First-principles data

compound & space group & system & functional & remark & result \\
\hline
the transition state of the gas-phase silylation Pt(CH2CHCH2)2 + Si2H6 → Pt(CH2CHCH2)(SiH3) + SiH3CH2CHCH2 & - & singlet path, step 1 of 2 & ωB97X-D3(BJ) & - & abs(ν$_{imag}$) 194 cm^-1; Pt···Si separation in the additional bonding contact between the reactants 2.69 Å; Mayer bond index of the additional Pt–Si bond joining the two reactants 0.30; net charge of the first reactant fragment from Hirshfeld population analysis 0.25 e \\
the product complex of the gas-phase ligand exchange RuF5 + AlCl3 → RuClF4 + AlCl2F & - & quartet & PBE0-D3(BJ)//ωB97X-D3(BJ) & not checked against measurements; spin-contaminated & H(298 K) − ΣH(free reactants, 298 K) -259.8 kJ/mol \\
aqueous SiH(OH)$_{2}$-GeH$_{3}$ + HF reaction (Si–Ge cleavage, SiGe cluster model) & - & explicit solvation by 3 further H2O, 1 mol dm⁻³ etchant, by an associative mechanism & PBE0-D3(BJ)/SMD//B3LYP-D4 & this method missed its lab check; ωB97M-V's barriers for Ge and SiGe are far above those from measured etch rates & Gibbs free energy barrier at 25 °C (largest rise from the reactants or any preceding minimum) 56.2 kJ/mol; log10 k (Eyring, per bond, k in s⁻¹, 25 °C, 1 M etchant) 2.9 \\
RhOCp adsorbed on Rh(211) & - & - & rev-vdW-DF2 & a bond is so stretched that an adsorbate may be little more than its pieces & shortest adsorbate-surface Rh-Rh bond length 2.59 Å; shortest C-Rh distance (adsorbate C, surface Rh) 2.15 Å; shortest O-Rh distance (adsorbate O, surface Rh) 2.00 Å; longest intra-adsorbate C-C bond length 1.49 Å; rhodium–oxygen bond length in the adsorbate 1.99 Å \\
adsorbate-free Ru (0001) facet & - & C atom (in C6H14N; bonded to H, N and 2 C; one of 2 alike) of the adsorbed product of the step SiH3(NiPr2) → SiH3* + NiPr2*, adsorbed at a surface density of 0.99 × 10¹⁴ per cm² & PBEsol ΔSCF on r2SCAN+rVV10 geometries & its lab check passed, but had no case like this; the product may have lower forms & C 1s binding energy (referenced to the Fermi level, calibrated to one measured line) 285.26 eV \\
bare (111) face of copper & - & reaction Ru(tmm)(CO)3 → Ru(tmm)(CO)2* + CO* (Ru(tmm)(CO)3 = tricarbonyl(trimethylenemethane)ruthenium) at a full inhibitor layer of 2,2,6,6-tetramethyl-3,5-heptanedione (enol) (bound by Hthd → C11H19O2* + ½ H2; 1.3 per nm²), A = 1.48 nm², P = 10 Pa & transition-state theory on optB88-vdW//r2SCAN+rVV10 & not checked against measurements; from a constrained structure, not a true saddle; the inhibitors move aside, over an unknown barrier; the top may be a constrained point on the way into the layer; with estimated vibrations & decadic logarithm of the rate coefficient in s⁻¹ for reaction out of the adsorbed state at 250 °C 7.1 \\
unsupported (111) nanosheet comprising 3 cationic layers of orthorhombic Pca21-Hf$_{0.5}$Zr$_{0.5}$O$_{2}$ & - & spontaneous polarization along c, Hf/Zr/Hf/Zr plane sequence, 1 OH⁻/45 Å² added to the + face, 1 H⁺/45 Å² to the − face & r2SCAN+rVV10 & not checked against measurements & average cation Bader charge in cation layer 1 (counted from the positive polar surface) 2.65 e; average cation Bader charge in cation layer 2 (counted from the positive polar surface) 2.67 e; average cation Bader charge in cation layer 3 (counted from the positive polar surface) 2.65 e \\
gaseous Fe(CO)3(NH3)⁻ & - & doublet, anion of: amminetricarbonyliron & ωB97X-D3(BJ) & - & Hirshfeld spin pop. per CO ligand (max) -0.07; Hirshfeld spin population on the NH3 ligand 0.03 \\
indium gallium zinc oxide & P2/m & Al$_{Zn}$-Vac$_{O}$ associate, ordered-cation cell, O site, neighbours 3 In + 1 Zn, d$_{avg}$ = 2.12 Å, M = 1 μB (q = +2), M = 0 μB (q = +1), metastable at q = +1 & HSE06 & one charge is never the lowest (negative U); the pair isn't bound at some charges & total mass-weighted distortion ΔQ (+2/+1) 3.60 amu^½ Å; maximum displacement of any atom between the q = +2 and q = +1 geometries 0.19 Å \\
diamond cubic Si & Fd-3m & interstitial Nb, charge 0, spin 1/2, about C3v symmetry, nucleus: Nb with 10 Si at 2.45 to 2.81 Å, part of the defect and with the most spin & DD-PBE0 on HSE06 geometries & not checked against measurements; sensitive to the k-mesh & ⁹³Nb quadrupolar coupling constant (C$_{Q}$) -18.2 MHz \\
amorphous 1:1:4 indium-gallium-zinc oxide & - & O atom (bonded to 2 Ga and 1 Zn; 3.05 Å from the defect) at interstitial H (charge +1; as a hydroxyl; nearest metals Zn at 2.3 Å, Ga at 2.4 Å, Ga at 2.7 Å, Zn at 2.8 Å and Zn at 3.2 Å) & LAK on r2SCAN geometries & such values missed their lab check; a learned potential made the glass; includes a lasting rearrangement of the glass & ¹⁷O quadrupole coupling constant (C_Q) 5.27 MHz \\
vanadium mononitride & P-6m2 & vacancy-mediated migration of aluminum, occupying the V lattice site, associated with a missing V atom & PBEsol on r2SCAN geometries & not checked against measurements; a structure wasn't relaxed in its final electronic state & vacancy–solute binding energy, positive for attraction 0.52 eV \\